- K1 Pd2 S3 (space group No. 166): r2SCAN theoretical density 4.21 g/cm3, E_hull (compound itself excluded from the hull) -8 meV/atom, cohesive energy 3.71 eV/atom
- Cd2 Pr1 (space group No. 191): r2SCAN theoretical density 7.81 g/cm3, E_hull (compound itself excluded from the hull) -30 meV/atom, density of states at the Fermi level 0.74 per eV per atom
- Fe1 O5 Sr2 Tl1 (space group No. 123): r2SCAN theoretical density 6.88 g/cm3, E_hull (compound itself excluded from the hull) 47 meV/atom, cohesive energy 4.82 eV/atom
- Ar3 Hg1 (space group No. 194): r2SCAN+rVV10 theoretical density 2.73 g/cm3, E_hull (compound itself excluded from the hull) 160 meV/atom, cohesive energy 0.11 eV/atom
- half-Heusler NbRuSb: r2SCAN theoretical density 8.96 g/cm3, E_hull (compound itself excluded from the hull) -218 meV/atom, cohesive energy 5.62 eV/atom
- Ba1 Pt1 Zn2 (space group No. 63): r2SCAN theoretical density 8.23 g/cm3, E_hull (compound itself excluded from the hull) -2 meV/atom, cohesive energy 3.27 eV/atom, density of states at the Fermi level 0.43 per eV per atom
- Au5 Ga4 Sb3 (space group No. 166): r2SCAN+rVV10 theoretical density 10.65 g/cm3, cohesive energy 3.38 eV/atom, density of states at the Fermi level 0.345 per eV per atom
- Li1 Sn2 (space group No. 123): r2SCAN theoretical density 5.87 g/cm3, E_hull (compound itself excluded from the hull) 33 meV/atom, cohesive energy 2.89 eV/atom, density of states at the Fermi level 0.36 per eV per atom
- DyPd2Pb (space group Fm-3m): r2SCAN theoretical density 12.14 g/cm3, E_hull (compound itself excluded from the hull) 19 meV/atom, density of states at the Fermi level 0.47 per eV per atom
- 1T-Nb2CS2: r2SCAN+rVV10 theoretical density 5.41 g/cm3, E_hull (compound itself excluded from the hull) 36 meV/atom, cohesive energy 6.53 eV/atom, density of states at the Fermi level 0.29 per eV per atom
- F6 Mg1 Rb1 Sc1 (space group No. 216): r2SCAN theoretical density 3.38 g/cm3, E_hull (compound itself excluded from the hull) 27 meV/atom, cohesive energy 5.16 eV/atom
- Br1 Cl1 Si1 (space group No. 11): r2SCAN+D4 theoretical density 2.61 g/cm3, E_hull (compound itself excluded from the hull) 60 meV/atom
- Mg2Pd5Hg2Zn (space group P4/mmm): r2SCAN theoretical density 10.85 g/cm3, E_hull (compound itself excluded from the hull) 43 meV/atom, cohesive energy 3.13 eV/atom, density of states at the Fermi level 0.39 per eV per atom
- Os1 Rh1 (space group No. 187): r2SCAN theoretical density 17.59 g/cm3, E_hull (compound itself excluded from the hull) 64 meV/atom, cohesive energy 6.72 eV/atom, density of states at the Fermi level 0.87 per eV per atom
- RuRhCuSn (space group F-43m): PBEsol theoretical density 11.13 g/cm3, density of states at the Fermi level 1.03 per eV per atom
- half-Heusler ZrNiBi: r2SCAN theoretical density 9.81 g/cm3, E_hull (compound itself excluded from the hull) 87 meV/atom, cohesive energy 4.58 eV/atom, density of states at the Fermi level 0.65 per eV per atom
- Pd5HgSe (space group P4/mmm): r2SCAN theoretical density 11.62 g/cm3, E_hull (compound itself excluded from the hull) -18 meV/atom, cohesive energy 3.59 eV/atom, density of states at the Fermi level 0.33 per eV per atom
- Na2BeSbH (space group R3m): r2SCAN theoretical density 3.03 g/cm3, E_hull (compound itself excluded from the hull) 66 meV/atom, cohesive energy 2.46 eV/atom
- SiCH2Cl2 (space group No. 9): r2SCAN+rVV10 theoretical density 1.95 g/cm3, E_hull (compound itself excluded from the hull) -11 meV/atom, cohesive energy 4.10 eV/atom
- Ge1 I2 Te3 (space group No. 164): r2SCAN+rVV10 theoretical density 5.59 g/cm3, E_hull (compound itself excluded from the hull) 49 meV/atom, cohesive energy 2.52 eV/atom
- B4 Mo1 Os1 (space group No. 187): r2SCAN theoretical density 9.90 g/cm3, E_hull (compound itself excluded from the hull) 30 meV/atom, cohesive energy 6.73 eV/atom, density of states at the Fermi level 0.28 per eV per atom
- Ca3 Ge1 Se4 (space group No. 160): r2SCAN+rVV10 theoretical density 4.13 g/cm3, E_hull (compound itself excluded from the hull) 16 meV/atom, cohesive energy 4.49 eV/atom
- Ca1 Cd2 In1 (space group No. 225): r2SCAN theoretical density 6.56 g/cm3, E_hull (compound itself excluded from the hull) 95 meV/atom, cohesive energy 1.95 eV/atom, density of states at the Fermi level 0.33 per eV per atom
- Li2 N2 Ti1 (space group No. 164): optB86b-vdW theoretical density 3.41 g/cm3
- theta-CuAl2 (space group I4/mcm): r2SCAN+rVV10 theoretical density 4.54 g/cm3, E_hull (compound itself excluded from the hull) 43 meV/atom, cohesive energy 4.03 eV/atom, density of states at the Fermi level 0.32 per eV per atom; vs experiment: density 4.34 g/cm³ (θ, tetragonal)
- Pt5 Si1 Sn1 (space group No. 123): r2SCAN theoretical density 16.72 g/cm3, E_hull (compound itself excluded from the hull) -13 meV/atom, cohesive energy 5.76 eV/atom, density of states at the Fermi level 0.14 per eV per atom
- Cl4 Li2 Nb1 O1 (space group No. 12): r2SCAN+rVV10 theoretical density 2.91 g/cm3, E_hull (compound itself excluded from the hull) 43 meV/atom, cohesive energy 4.35 eV/atom
- Bi1 Li1 Pd1 (space group No. 216): r2SCAN+rVV10 theoretical density 8.58 g/cm3, E_hull (compound itself excluded from the hull) 67 meV/atom, cohesive energy 3.26 eV/atom, density of states at the Fermi level 0.45 per eV per atom
- TlTaBr8 (space group P-1): r2SCAN+rVV10 theoretical density 5.50 g/cm3, E_hull (compound itself excluded from the hull) 34 meV/atom, cohesive energy 3.08 eV/atom
- PdZr2Se2S4 (space group P-3m1): r2SCAN+rVV10 theoretical density 4.71 g/cm3, E_hull (compound itself excluded from the hull) 13 meV/atom, cohesive energy 5.08 eV/atom
- Ga3 Ir1 S2 Se1 (space group No. 8): r2SCAN+rVV10 theoretical density 6.90 g/cm3, E_hull (compound itself excluded from the hull) -1 meV/atom, cohesive energy 4.35 eV/atom
- Br3 Ca1 Ga1 Te1 (space group No. 156): r2SCAN+D3 theoretical density 4.06 g/cm3, E_hull (compound itself excluded from the hull) 16 meV/atom